clean W(110) surface, reaction Ti(NMe2)4 → C8H23N4Ti* + H* (by C-H scission; Ti(NMe2)4 = tetrakis(dimethylamido)titanium), simulation cell cross-section 1.13 nm² by RPBE//r2SCAN+rVV10 (remark: not checked against measurements) -> reaction energy to the adsorbed products, relative to the separated reactants -0.84 eV
Cu_W in free-standing monolayer 2H-WS2 by r2SCAN+rVV10 (remark: such values missed their lab check) -> E(-2/-1) - E_VBM 2.32 eV, E_CBM - E(-2/-1) -0.34 eV, vacuum-referenced (-1/-2) charge transition level -3.64 eV
fluorine interstitial in low-density a-InGaZnO4 with a density of 5.53 g cm⁻³, site where it relaxes to a fluoride ion in the -1 charge state, F coordinated to two Zn (1.92, 2.02 Å) and one In (2.39 Å), Fermi level at the CBM, referenced to ½F2 by HISS (remark: a learned potential made the glass; not checked against measurements; one site in one model) -> formation energy in charge state -1 -4.09 eV
added Cu atom in a-HfAl2O5, defect charge +1, E_F at mid-gap, mean over cells (lowest-energy site in each) by DD-PBE0 on r2SCAN geometries (remark: not checked against measurements; a learned potential made the glass; the glass settled further in some cells) -> insertion energy relative to an isolated Cu atom -2.64 eV